Calculated properties

- RuIr5 (space group C2/m), -3.6% uniaxial strain along [001], other dimensions held: DFT-r2SCAN calculated VBM–CBM gap 0.00 eV
- W2GeSi3 (space group Amm2), -0.8% biaxial strain in the (001) plane: DFT-PBEsol mean density of states in a window of roughly ±0.2 eV centred on E_F 0.123 states/eV per atom, energy difference ΔE with respect to the unstrained lattice 2.925 meV/atom, average of the two in-plane principal stresses (tension taken as positive) -4.125 GPa
- Pb2SbBr (space group P3m1): DFT-PBE calculated VBM–CBM gap 0.41 eV
- RbPbInP2 (space group P-4m2): PET-MAD-S 1.6 (machine-learned potential) V/N 36.6 A^3/atom